Simulation summary

At the r2SCAN on HSE06 geometries level, Mn at the Hf position (Mn<sub>Hf</sub>) in m-hafnium(IV) oxide (charge +2, spin 5/2, about C1 symmetry, nucleus: O with 3 Hf at 2.14 to 2.20 Å, 2.92 Å from the atom with the most spin) shows a ¹⁷O quadrupole coupling constant of -10.8 MHz and a site spin magnetisation (Voronoi-cell integration) of 0.680 electrons.
According to r2SCAN on HSE06 geometries, As at the Si position paired with an O vacancy (As<sub>Si</sub>–V<sub>O</sub>) in quartz (silicon(IV) oxide) (space group P3<sub>2</sub>21) (charge 0, spin 1/2, about C1 symmetry, nucleus: O with 2 Si at 1.62 to 1.63 Å, 1.63 Å from the atom with the most spin) has a ¹⁷O quadrupole coupling constant of -5.30 MHz and a site spin magnetisation (Voronoi-cell integration) of 0.039 electrons.